First-principles data

When Mg2 Sc1 Y3 (space group No. 123) (+1.5% strain applied along the [100] axis) is calculated with GGA-PBEsol, the lowest zone-center optical phonon frequency (negative if imaginary) is 72.53 1/cm. When Ta1 W5 (space group No. 65) is calculated with r²SCAN, the lowest zone-center optical phonon frequency (negative if imaginary) is 149.7 1/cm.